DFT results

C18H18Cl2F4N2Pd (P-1)
functional: r2SCAN+rVV10
per-atom electron population of the occupied C(2p) states: 2.7
VBM-referenced center of mass of the occupied C 2p partial DOS: -5.25 eV
per-atom electron population of the occupied Cl(3p) states: 5.6
VBM-referenced center of mass of the occupied Cl 3p partial DOS: -1.64 eV
per-atom electron population of the occupied F(2p) states: 5.3
VBM-referenced center of mass of the occupied F 2p partial DOS: -6.19 eV

Sm4N2S3 (C2/m)
functional: DFT-r2SCAN
electron effective mass along [010]: 0.46 m_e
effective mass mn* for electrons 8° away from the a axis: 2.2 m_e
effective electron mass at 8° to the ab-plane normal: 6.4 m_e